Simulation summary

With DFT-r2SCAN, we obtain for cubic MgSnF6 in Fm-3m a volume per atom of 15.3 Å^3/atom.
Calculations on hexagonal CdYAl in P6_3/mmc with HSEsol+SOC yield a DOS near EF (about ±0.2 eV) of 0.463 states/eV per atom.